Calculated properties

tetragonal LaNb₂Ru₂ in I4/mmm, tetragonal / r2SCAN / occupation n_5d per La atom 2.1 / EF-referenced center of mass of the occupied La 5d partial DOS -2.00 eV / occupation n_4f per La atom 0.2 / EF-referenced center of mass of the occupied La 4f partial DOS -1.68 eV / occupation n_4d per Nb atom 4.1 / EF-referenced center of mass of the occupied Nb 4d partial DOS -2.31 eV
triclinic C₈H₁₆CdCl₄N₆O₂ in P1̄, triclinic / r2SCAN+rVV10 / occupation n_4d per Cd atom 10 / mean energy of the filled cadmium 4d states measured from the valence band edge -6.43 eV / occupation n_2p per C atom 2.4 / mean energy of the filled carbon 2p states measured from the valence band edge -5.60 eV / occupation n_2p per O atom 4.6 / mean energy of the filled oxygen 2p states measured from the valence band edge -3.31 eV
FrCmTe4 in P4/nbm / r2SCAN+rVV10 / Cm 6d PDOS per atom integrated over occupied states 2.1 / Cm 5f PDOS per atom integrated over occupied states 7.1 / mean energy of filled Cm 5f states referenced to the top of the valence band -3.78 eV / occupation n_5s per Te atom 1.8 / mean energy of the filled tellurium 5s states measured from the valence band edge -11.26 eV / occupation n_5p per Te atom 4.4
beta-SbO₂ in C2/c, monoclinic / r2SCAN / occupation n_5s per Sb atom 1.1 / mean energy of the filled antimony 5s states measured from the valence band edge -6.77 eV / occupation n_5p per Sb atom 1.3 / mean energy of the filled antimony 5p states measured from the valence band edge -4.43 eV / occupation n_2p per O atom 5.1 / mean energy of the filled oxygen 2p states measured from the valence band edge -3.03 eV
Li2Cr2TiS6 in C2/m / r2SCAN / occupation n_3d per Cr atom 4.7 / mean energy of the filled chromium 3d states measured from the valence band edge -2.17 eV / occupation n_3d per Ti atom 2.5 / occupation n_3p per S atom 4.8 / mean energy of the filled sulfur 3p states measured from the valence band edge -2.86 eV
triclinic LiC₅H₃O₄N₂·H₂O in P1, triclinic / r2SCAN+rVV10 / occupation n_2p per C atom 2.1 / mean energy of the filled carbon 2p states measured from the valence band edge -5.44 eV / occupation n_2p per O atom 4.8 / mean energy of the filled oxygen 2p states measured from the valence band edge -3.01 eV / occupation n_2p per N atom 3.6 / mean energy of the filled nitrogen 2p states measured from the valence band edge -5.69 eV
orthorhombic ZrNiAl₃ in Pnma, orthorhombic / r2SCAN / occupation n_4d per Zr atom 3.2 / EF-referenced center of mass of the occupied Zr 4d partial DOS -1.86 eV / occupation n_3d per Ni atom 8.9 / EF-referenced center of mass of the occupied Ni 3d partial DOS -2.64 eV / occupation n_3p per Al atom 2.3 / EF-referenced center of mass of the occupied Al 3p partial DOS -3.56 eV
monoclinic C₄H₆HgN₈S₂ in P2₁/c, monoclinic / r2SCAN+rVV10 / occupation n_5d per Hg atom 9.9 / mean energy of the filled mercury 5d states measured from the valence band edge -5.88 eV / occupation n_2p per C atom 2.7 / mean energy of the filled carbon 2p states measured from the valence band edge -5.90 eV / occupation n_2p per N atom 3.1 / mean energy of the filled nitrogen 2p states measured from the valence band edge -4.87 eV